Calculated properties

Cd(OH)(H2O)2–SH molecule in water, reactant, before attack at the bond written as a dash
functional: B3LYP-D4/C-PCM
cadmium–sulfur separation along the bond to the leaving group: 2.434 Å

third transition state (TS3) in the aqueous Br2 oxidation of the Cd-S bond of the Cd(OH)(H2O)2-SH cluster model of CdS, 3 further explicit waters, etchant at 1 mol/L, multistep oxidation; at this point: Cd-Br forms
functional: B3LYP-D4/C-PCM
cadmium–sulfur separation along the bond to the leaving group: 2.499 Å
magnitude of the unstable-mode frequency: 40 cm-1
incipient Cd–Br bond length: 3.189 Å
angle between the incoming and leaving groups at the reaction center: 68 °